DFT results

| Crystal | Space group | Functional | Result |
|---|---|---|---|
| Na<sub>3</sub>CePu<sub>2</sub>Se<sub>6</sub> (sodium cerium plutonium selenide) | C2/m | r²SCAN+rVV10 | largest spin moment within a sphere 4.82 μB |
| Ba<sub>4</sub>GeBi | C2/c | HSE06 | theoretical band gap 0.00 eV |
| Ba-Zn-Ga-Al compound Ba<sub>2</sub>ZnGa<sub>3</sub>Al<sub>4</sub> | P-4m2 | r2SCAN | mean Bader basin volume (Ba) 26.1 Å³; mean Bader basin volume (Zn) 22.5 Å³; mean Bader basin volume (Ga) 28.3 Å³; mean Bader basin volume (Al) 16.4 Å³ |
| Cr-Au-Zn compound CrAu<sub>6</sub>Zn<sub>2</sub> | P-1 | r2SCAN | states at the Fermi level 0.29 per eV per atom |
| La-Fe-In compound La<sub>8</sub>FeIn<sub>2</sub> | C2/m | r2SCAN | volume 31.6 Å³ per atom |
| Rb<sub>3</sub>Ca<sub>2</sub>PaSe<sub>6</sub> (rubidium calcium protactinium selenide) | C2/m | r²SCAN+rVV10 | band centre from the valence band top (filled shells, Se 4p) -1.01 eV |
| Ti-Ru-Ga compound Ti<sub>4</sub>Ru<sub>3</sub>Ga | P4/mmm | r2SCAN | mean interband ε2 from 800 to 2500 nm 32 |
| double perovskite LiLa<sub>2</sub>TaO<sub>6</sub> | - | r2SCAN | electron mass (along b) 1.6 m_e; electron mass (at 9° from the normal to the ab plane) 3.6 m_e; electron mass (at 9° from a) 7.4 m_e |
| NaLa<sub>5</sub>S<sub>8</sub> (sodium lanthanum sulfide) | I-4 | r2SCAN | hole mass (in the ab plane) 1.0 m_e; hole mass (along c) 5.3 m_e |
| ordered Zr<sub>0.5</sub>Ti<sub>0.5</sub>Zn<sub>2</sub> | Pmmm | r2SCAN | mean Bader basin volume (Zr) 15.4 Å³; mean Bader basin volume (Ti) 12.3 Å³; mean Bader basin volume (Zn) 17.1 Å³ |
| Y<sub>2</sub>Pt<sub>4</sub>P<sub>3</sub> (yttrium platinum phosphide) | I-4m2 | r2SCAN | mean interband ε2 from 800 to 2500 nm 22 |
| CuPdPt<sub>2</sub>O<sub>6</sub> (copper palladium platinum oxide) | Cmmm | r²SCAN+U | mean Bader basin volume (Cu) 9.8 Å³; mean Bader basin volume (Pd) 15.1 Å³; mean Bader basin volume (Pt) 13.0 Å³; mean Bader basin volume (O) 10.0 Å³ |
| NbNi<sub>2</sub>TeSe<sub>2</sub> | P2<sub>1</sub>/m | r²SCAN+rVV10 | nearest neighbours (Ni–Se) 2.35 Å; nearest neighbours (Nb–Se) 2.50 Å; nearest neighbours (Ni–Te) 2.50 Å |
| LaZn3Al | Cmme | r2SCAN | elastic constant (C11) 126 GPa; elastic constant (C12) 61.2 GPa; elastic constant (C13) 47.2 GPa; elastic constant (C22) 116 GPa; elastic constant (C23) 60.2 GPa; elastic constant (C33) 125 GPa |
| K<sub>2</sub>NiTiS<sub>4</sub> (potassium nickel titanium sulfide) | C2/c | r²SCAN+rVV10 | nearest neighbours (Ni–S) 2.24 Å; nearest neighbours (Ti–S) 2.25 Å; nearest neighbours (K–S) 3.36 Å |
| Hf<sub>6</sub>RuAs<sub>2</sub> (hafnium ruthenium arsenide) | P-62m | r2SCAN | mean Bader basin volume (Hf) 16.7 Å³; mean Bader basin volume (Ru) 24.1 Å³; mean Bader basin volume (As) 24.3 Å³ |